DFT results

Compound	Space group	Case	Functional	Result
AuPd2Ni2	No. 47	1 + 1 superlattice	MS-B86bl	calculated band gap 0.00 eV
zinc tin trioxide (ZnSnO3)	-	nanosheet, two layers, parallel, O over Zn	HSE06+D3(BJ)	calculated band gap 0.27 eV
PdLuLiSi	No. 216	-	r2SCAN meta-GGA	electron effective mass m* 0.40 m_e
InSb2Se	-	nanosheet, two layers, parallel, Sb over Sb	HSE03	calculated band gap 0.00 eV